First-principles data

r²SCAN gives K1 Te6 Y1 Zr2 (P3̄1m, trigonal) a density of 4.55 g/cm³, an energy above competing phases of 25 meV/atom and a cohesive energy of 4.28 eV/atom.

r²SCAN gives the O9 Pb2 Re2(121̄) surface (C2/c, monoclinic) a surface energy of 0.1 J/m2.

r²SCAN+rVV10 gives Pt2SnS6 (P-3m1) a formation energy of -0.5 eV/atom.

r²SCAN predicts that the Ho1 Pd1 Sc1(201) surface (Pnma, orthorhombic) has a surface energy of 1.3 J/m2.